Crystal & Space group & Theory & Formation energy [eV per atom] \\
\hline
tin hexaselenohypodiphosphate (Sn$_2$P$_2$Se$_6$) & P2$_1$/c, monoclinic & r2SCAN meta-GGA & -0.3 \\